{"compound": "Ga2AgLiS4", "space_group": "I-4, #82", "method": "HSE06", "volume [Å³ per atom]": 20.9}